Simulation summary

| compound | space group | theory | remark | mixing enthalpy with respect to Pm$\bar{3}$m TiRu and Pm$\bar{3}$m TaRu [meV atom⁻¹] |
|---|---|---|---|---|
| Ta$_{3}$TiRu$_{4}$ | #229 | DFT-PBEsol | doubtful: the cell and its end members may not have kept one structure | -8.398 |